DFT results

* monoclinic hafnium oxide, S_O center, O site, CN = 3 (Hf), d_avg = 2.08 Å, M = 0 μB (q = +6), 1 μB (q = +5), metastable at q = +5: HISS (remark: it has rearranged away from the named sites; the same atoms are lower as another defect; one charge is never the lowest (negative U); an unsure charge correction; this method missed its lab check) E(+6/+5) - E_VBM 3.53 eV, E_CBM - E(+6/+5) 3.05 eV
* a free-standing (101) film of 8 cation layers cut from polar orthorhombic (Pca21) ZrO2, polar axis c, in-plane lattice relaxed, with areas as cut, bare, faces named by its polarization as cut: r2SCAN+rVV10 (remark: not checked against measurements) parent bulk phase energy with the monoclinic (P21/c) bulk set to zero 34.8 meV per cation
* TiO2(101) (anatase, clean surface), Cl atom (in Cl3MoO; bonded to Mo; Cl-Mo 2.25 Å) of reacted MoOCl4 (split into Cl3MoO (on O and Ti) and Cl (on Ti)), areal coverage of 0.86 per square nanometer: r2SCAN+rVV10 (remark: other products may be lower) perpendicular height above the outermost heavy atom of the adsorbate-free substrate 2.5 Å
* amorphous Ta2O5 with 4.7 OH per nm², carrying the product of O-H* + Ru(dmbd)(CO)3 → O-Ru(CO)3(dmbd·H)*, H2 adsorbed, 1.27 nm² supercell: transition-state theory on HSE06-D3(BJ)//r2SCAN+rVV10 (remark: not checked against measurements; one patch of a glass that a learned potential made; the precursor's own reaction is doubtful; the slab has a lower form) Arrhenius activation energy for molecular desorption (250 °C) 0.05 eV, decadic logarithm of the molecular desorption rate constant in s⁻¹ at 150 °C 12.1, decadic logarithm of the molecular desorption rate constant in s⁻¹ at 250 °C 12.2, decadic logarithm of the molecular desorption rate constant in s⁻¹ at 350 °C 12.2, decadic logarithm of the molecular desorption rate constant in s⁻¹ at 450 °C 12.3
* aluminum antimonide, B_Sb center: r2SCAN+rVV10 with HSE06 band edges + a hydrogenic model with r2SCAN's band mass (remark: spin-orbit coupling matters here, and is left out) E(0/-1) - E_VBM 0.06 eV, E_CBM - E(0/-1) 1.70 eV, E(-1/-2) - E_VBM 0.22 eV, E_CBM - E(-1/-2) 1.54 eV
* Co/Si-terminated CoSi2(110) with one Si atom 3.8 Å below the surface replaced by W: BEEF-vdW on rescaled rev-vdW-DF2 geometries (remark: the same calculation in rev-vdW-DF2 missed its lab check on pure metals) formation energy of substitutional W on the Si site (referenced to the elemental solids) 1.08 eV
* an In vacancy with added 2 H near the interface of amorphous Al2O3 on amorphous In3GaZn2O8, 2.3 Å into the amorphous In3GaZn2O8 from interface 1: r2SCAN meta-GGA (remark: one site in one model; shallow levels aren't counted) stable defect charge at EF − EV = 0, with EV that of a-In3GaZn2O8 1 e, stable charge state with the Fermi level at the conduction band minimum of a-In3GaZn2O8 -1 e
* gas-phase dissociative electron attachment e⁻ + TiCpF2 → TiCpF⁻ + F: ωB97M-V//ωB97X-D3(BJ) (remark: not checked against measurements; a ground state's spin is unsure) thermochemical threshold at 0 K 5.82 eV